First-principles data

indium gallium oxide (amorphous, 1 In per 1 Ga), O atom (bonded to 2 In and 2 Ga; 2.71 Å from the defect) at an O vacancy holding one H (charge -1; as H on metal; the missing O was bonded to 1 In and 2 Ga; nearest metals Ga at 1.9 Å, Ga at 2.0 Å, In at 2.2 Å, In at 3.1 Å and Ga at 3.2 Å); HSE06 on r²SCAN geometries (remark: such values missed their lab check; a learned potential made the glass; it may ionize in a larger cell; metals trap two of the electrons, and in HSE06 such forms are almost never as stable as charge +1); C_Q (e²qQ/h) of ¹⁷O -1.69 MHz
amorphous Ta2O5 with 4.7 OH per 100 Å² of surface, reaction O-[C3H9Si]* + MoCl5 → O-MoCl4* + [C3H9Si]Cl at a full inhibitor layer of (dimethylamino)trimethylsilane (bound by SiMe3(NMe2) + H* → SiC3H9* + C2H7N; 3.9 per nm²), less one molecule per cell,, 1.27 nm² supercell, gas pressure 10 Pa; transition-state theory on r²SCAN+rVV10 (remark: not checked against measurements; one patch of a glass that a learned potential made; the slab has a lower form; with estimated vibrations); common logarithm of the net per-site reaction rate in s⁻¹ at 250 °C, competition from other reactions ignored -20.9; common logarithm of the net per-site reaction rate in s⁻¹ at 400 °C, competition from other reactions ignored -16.3; common logarithm of the net per-site reaction rate in s⁻¹ at 550 °C, competition from other reactions ignored -13.2